First-principles data

Crystal, Symmetry, System, Functional, Remark, Result
orthorhombic In2GaAl2N5, No. 44, -, DFT (PBEsol), doubtful, mean electronic relative permittivity 6.322; mean lattice thermal conductivity at 300 K 76.44 W/(m K); mean lattice thermal conductivity at 300 K with a single isotope of each element 78.20 W/(m K); long-wavelength refractive index (mean over directions) 2.514
triclinic In2AlGaSe4, No. 1, "+1.6% biaxial strain parallel to (001), zero out-of-plane strain", DFT (PBEsol), doubtful, mean electronic relative permittivity 11.12; long-wavelength refractive index (mean over directions) 3.335